First-principles data

NiLiSi (#62) by r2SCAN → shear modulus 32 GPa, Young's modulus 87 GPa
ordered Mg$_{0.5}$Cd$_{0.5}$ (#123) by PBEsol → shear modulus 15 GPa, Young's modulus 41 GPa
BaGe$_{2}$As$_{2}$ (#105) by r2SCAN → shear modulus 31 GPa, Young's modulus 77 GPa
GaCs$_{2}$Sb$_{2}$ (#62) by r2SCAN+rVV10 → shear modulus 9 GPa, Young's modulus 24 GPa
Zn$_{3}$Fe (#194) by r2SCAN → shear modulus 47 GPa, Young's modulus 124 GPa
Al$_{4}$Hf$_{2}$C$_{5}$ (#166) by r2SCAN+D4 → shear modulus 145 GPa, Young's modulus 350 GPa
Sr2CuO2F2 (I4/mmm) by r2SCAN+U → shear modulus 52 GPa, Young's modulus 134 GPa
Nb3InN (Cmcm) by r2SCAN → shear modulus 48 GPa, Young's modulus 132 GPa
AuGdO$_{3}$ (#57) by r2SCAN → shear modulus 56 GPa, Young's modulus 146 GPa
Co$_{4}$MnTa (#156) by r2SCAN → shear modulus 71 GPa, Young's modulus 190 GPa
Dy$_{2}$PS (#166) by r2SCAN → shear modulus 64 GPa, Young's modulus 158 GPa
Mn$_{8}$Ni$_{2}$N$_{9}$ (#65) by r2SCAN → shear modulus 114 GPa, Young's modulus 289 GPa
WV$_{2}$O$_{8}$ (#14) by r2SCAN+U → shear modulus 41 GPa, Young's modulus 92 GPa
Cs$_{2}$N$_{4}$O$_{3}$ (#26) by r2SCAN+rVV10 → shear modulus 9 GPa, Young's modulus 24 GPa
Yb2FeH6 (Fm-3m) by r2SCAN → shear modulus 52 GPa
Y6SbS6 (R-3) by r2SCAN → shear modulus 47 GPa, Young's modulus 116 GPa
InRbAs$_{4}$ (#5) by r2SCAN+rVV10 → shear modulus 14 GPa, Young's modulus 34 GPa
CaHgTi2O6 (P42/nmc) by r2SCAN → shear modulus 100 GPa, Young's modulus 256 GPa
AlBO$_{3}$ (#12) by r2SCAN → shear modulus 188 GPa, Young's modulus 452 GPa
TiZr$_{2}$O$_{3}$ (#189) by r2SCAN → shear modulus 129 GPa, Young's modulus 324 GPa
BaCu2O2 (I41/amd) by r2SCAN+U → shear modulus 23.1 GPa, Young's modulus 63 GPa
As$_{2}$TeS$_{2}$ (#34) by r2SCAN+rVV10 → shear modulus 12 GPa, Young's modulus 30 GPa
Ta$_{3}$Y$_{2}$SmO$_{12}$ (#15) by r2SCAN → shear modulus 75 GPa, Young's modulus 195 GPa
HfTiO4 (I41/amd) by r2SCAN → shear modulus 49 GPa, Young's modulus 137 GPa
Ir$_{3}$Y$_{2}$Ge$_{5}$ (#99) by r2SCAN → shear modulus 40 GPa, Young's modulus 110 GPa
TlK$_{2}$Sb (#225) by r2SCAN+rVV10 → shear modulus 12 GPa, Young's modulus 31 GPa
Lu2O2(SO4) (C2/c) by r2SCAN → shear modulus 54 GPa, Young's modulus 144 GPa
Ti$_{3}$Sc$_{2}$O$_{9}$ (#63) by r2SCAN → shear modulus 67 GPa, Young's modulus 179 GPa
MgSi$_{2}$B$_{2}$O$_{8}$ (#62) by r2SCAN → shear modulus 73 GPa, Young's modulus 181 GPa
LiK$_{8}$Te (#164) by r2SCAN → shear modulus 2 GPa, Young's modulus 6 GPa
TaK$_{2}$CsTe$_{4}$ (#62) by r2SCAN+rVV10 → shear modulus 8 GPa, Young's modulus 20 GPa
Mo$_{3}$W$_{3}$Mg$_{4}$O$_{16}$ (#156) by r2SCAN → shear modulus 85 GPa, Young's modulus 220 GPa